[r²SCAN+rVV10//rev-vdW-DF2] Rh(acac)3* + O* → Rh(acac)2* + CH₃C(O)₂CHC(CH₃)O* on Rh(211), acac: acetylacetonate (remark: the same calculation in rev-vdW-DF2 missed its lab check; only an estimate, as no saddle converged; the slab's lower magnetic state isn't used): barrier height from the separately adsorbed reactants = 2.19 eV
[RPBE//rev-vdW-DF2] the reaction Ru(C2H5)Cp(CO)2* + O* → Ru(C2H5)(CO)2* + cyclo[CH(O)CHCHCHCH]* on Ru(10-15) precovered with 5.9 O per nm², 1.69 nm² cell (remark: the layer rearranges into a higher form than its reference, and a lower one may exist; the barrier may be far too high, as the path may not begin at the reactant's lowest pose; the search may have missed a lower arrangement of the layer; a lower path, on which other bonds change too, may exist; the barrier may be too low, as DFT didn't follow the whole path; a lower path may have been missed; DFT didn't follow the whole path): barrier height from the separately adsorbed reactants = 2.11 eV
[rev-vdW-DF2] CH₂CH(CH₂)O* + O* → CH₂CH(CH)O* + OH* on Pt(111) (remark: this method missed its lab check): barrier height from the separately adsorbed reactants = 1.35 eV
[optB88-vdW//rev-vdW-DF2] elementary step CH₃OH* + F* ⟶ CH₃O* + HF* on F-precovered Mo(321) at 10.8 F per nm², A = 1.11 nm² (remark: the same calculation in rev-vdW-DF2 missed its lab check on clean surfaces' barriers): barrier height from the separately adsorbed reactants = 0.32 eV, reverse Ea relative to isolated adsorbed products = 0.45 eV
[r²SCAN+rVV10//rev-vdW-DF2] CH₂CCH* + O* → CHCCH* + OH* on Ir(100) (remark: the same calculation in rev-vdW-DF2 missed its lab check): barrier height from the separately adsorbed reactants = 0.98 eV